compound  symmetry  functional  magnetization M [μB/atom]
Y2InAl2  Cmmm  r2SCAN+rVV10  0.00
tetragonal ZrMoN  P4/nmm  GGA-PBEsol  0.00
Zn2Fe7O12  I41/amd  r2SCAN+U  1.24
triclinic Mg$_{7}$Cd$_{8}$BeTe$_{8}$Se$_{8}$  P1  HSEsol  0.00